First-principles data

Compound  Symmetry  System  Method  Remark  Result
ordered Ba<sub>0.5</sub>Sr<sub>0.5</sub>Se<sub>0.75</sub>Te<sub>0.25</sub>  I4/mmm  -  vdW-DF-C09  -  elastic constant C<sub>44</sub> 17.37 GPa; Poisson's ratio (Hill) 0.253; polycrystalline longitudinal sound velocity 3.951 km s⁻¹; transverse wave speed c<sub>T</sub> in a polycrystalline solid 2.273 km s⁻¹; θ<sub>D</sub>^el 230.5 K
MgZnGa  P-6m2  (11-20) surface, 13.0 Å film  HSEsol  doubtful: it includes the strain energy of another functional's geometry  specific surface energy 1.0 J/m2
(100) SrSnS<sub>2</sub> surface  Pmn2<sub>1</sub>  slab thickness = 10.4 Å  GGA-PBEsol  -  specific surface energy 0.7 J/m2
Co<sub>3</sub>Zn  P-6m2  -  MACE-MPA-0 (machine-learned potential)  -  K<sub>0</sub> 165 GPa
Hf<sub>6</sub>CuTe<sub>2</sub>  -  film, in (10-10) orientation,, ~13 Å thick, indexed on the ordered crystal's axes  r²SCAN  -  D(E) averaged from about 0.2 eV below to about 0.2 eV above E<sub>F</sub> 0.928 states/eV per atom
Ni3Cu2Al5  Cmmm  (100) surface, 6.1 Å film  GGA-PBEsol  -  computed band gap 0.0 eV
D022 TaAl<sub>3</sub>  -  rhenium atom occupying a tantalum lattice site, 1/9 substitution  WC  -  D(E) averaged from about 0.4 eV below to about 0.4 eV above E<sub>F</sub> 0.256 states/eV per atom
Nb2CrMn  P4/mmm  neutral Cr vacancy, 32-atom cell  r²SCAN+rVV10  -  D(E) averaged from about 0.4 eV below to about 0.4 eV above E<sub>F</sub> 0.751 states/eV per atom
Sc<sub>3</sub>PdPt<sub>2</sub>Sn<sub>3</sub>  P-62m  -  MS2  doubtful: the cell and its end members may not have kept one structure  mixing enthalpy with respect to P-62m ScPtSn and P-62m ScPdSn -6.962 meV per atom
SrTiVO<sub>5</sub>  C2/c  -  r²SCAN  -  lattice constant a 6.719 angstrom; b-axis length 9.226 angstrom; c-axis length 7.217 angstrom
chalcopyrite AgAlTe<sub>2</sub>  -  chlorine atom occupying a tellurium lattice site, 1/16 substitution  MACE-MPA-0 (machine-learned potential)  -  energy of substitution -0.3 eV
IrAgCu6  P4/mmm  neutral Cu-on-Ir antisite, 32-atom cell, from the pure elements  HSE06  doubtful: it includes the strain energy of another functional's geometry  ΔE<sub>f</sub> -0.8 eV
MgAg<sub>3</sub>Ga<sub>3</sub>  R-3  -  GGA-PBEsol  -  elastic constant C<sub>33</sub> 202.4 GPa; elastic constant C<sub>44</sub> 18.81 GPa; Poisson's ratio (Hill) 0.324; polycrystalline longitudinal sound velocity 3.872 km s⁻¹; transverse wave speed c<sub>T</sub> in a polycrystalline solid 1.978 km s⁻¹; θ<sub>D</sub>^el 248.2 K
Hf6Al2N  Fm-3m  (111) surface, 20.1 Å film  r²SCAN  -  mean nearest-neighbour distance 2.408 angstrom; separation of the film's two opposite outermost atomic planes 17.70 angstrom; separation of the closest pair of atoms 2.176 angstrom
Mg<sub>2</sub>Pd  I4/mcm  -  LDA  doubtful  D(E) averaged from about 0.2 eV below to about 0.2 eV above E<sub>F</sub> 0.262 states/eV per atom
Ga3Al5As8  Pm  neutral As vacancy (site 8 of 8), 32-atom cell, from the pure elements  PET-OMat-S (machine-learned potential)  -  ΔE<sub>f</sub> 3.3 eV
Ni3ZnAl2  P4/mmm  (110) surface, 4.1 Å film  GGA-PBEsol  -  specific surface energy 1.8 J/m2
Y<sub>8</sub>AuGe<sub>5</sub>  I-4  arsenic atom occupying a germanium lattice site (site 1 of 2), 1/10 substitution  rev-vdW-DF2  doubtful: it includes the strain energy of another functional's geometry  energy of substitution -1.1 eV
Mn<sub>3</sub>PtN  P-4m2  -  GGA-PBEsol  -  lattice constant a 3.848 angstrom; c-axis length 3.808 angstrom
Ti<sub>2</sub>Ir<sub>6</sub>B  Fm-3m  scandium atom occupying a titanium lattice site, 1/8 substitution  r²SCAN  -  energy of substitution -0.6 eV
La<sub>2</sub>Co<sub>2</sub>Ge<sub>2</sub>N  C2/m  -  SevenNet-0 (machine-learned potential)  without LO-TO splitting  ω<sub>max</sub>(Γ) 670 cm^-1
(001) WAlO<sub>4</sub> surface  P2<sub>1</sub>/c  slab thickness = 10.0 Å  r²SCAN  -  mean nearest-neighbour distance 1.855 angstrom; separation of the film's two opposite outermost atomic planes 8.994 angstrom; separation of the closest pair of atoms 1.792 angstrom
ordered TiTaGe<sub>1.5</sub>Si<sub>2.5</sub>  C2  neutral titanium-site vacancy (next to 4 Ge, 6 Si and 4 Ta), 24-atom supercell  WC  -  D(E) averaged from about 0.4 eV below to about 0.4 eV above E<sub>F</sub> 0.321 states/eV per atom
ScCr<sub>2</sub>Ga<sub>4</sub>  I4/mmm  -  HSEsol  -  computed band gap 0.0 eV